Calculated properties

When a Zn atom (bonded to 5 O at 1.90 to 2.12 Å; 3.6 Å into the amorphous InGa3Zn2O8 from the interface) in a stack of a-Al2O3/a-InGa3Zn2O8 stack is calculated with HSE06 (remark: one small model of the interface), the intrinsic-atomic-orbital (IAO) charge of Zn (ground state) is 1.52 e.
We ran HSE06 on a Zn atom (bonded to 3 O at 1.97 to 2.09 Å and 1 C at 2.04 Å; bonded to the added C; 3.8 Å into the amorphous InGaZn4O7 from the interface) at C on O's site with added H (charge 0; spin moment 1 μB; 1.4 Å into the amorphous InGaZn4O7 from the interface) in a stack of a-Al2O3/a-InGaZn4O7 stack (remark: one small model of the interface; includes a wider rearrangement of the stack; a lower structure may be missing) and found that its intrinsic-atomic-orbital (IAO) charge of Zn (ground state) is 1.43 e.
We ran HSE06 on a Zn atom (bonded to 4 O at 1.93 to 2.02 Å; 7.0 Å into the amorphous In3GaZn2O8 from the interface) in a stack of a-HfO2/a-In3GaZn2O8 stack (remark: one small model of the interface) and found that its intrinsic-atomic-orbital (IAO) charge of Zn (ground state) is 1.53 e.
We ran HSE06 on a Zn atom (bonded to 4 O at 1.86 to 2.17 Å; 4.3 Å from the defect's centre; 1.3 Å into the amorphous InGaZnO4 from the interface) at an O vacancy with added H (charge +3; 1.2 Å into the amorphous InGaZnO4 from the interface) in a stack of amorphous SiO2 on amorphous InGaZnO4 (remark: one small model of the interface; includes a wider rearrangement of the stack; atoms move off their sites; the passivant doesn't stay bonded at the defect) and found that its intrinsic-atomic-orbital (IAO) charge of Zn (ground state) is 1.53 e.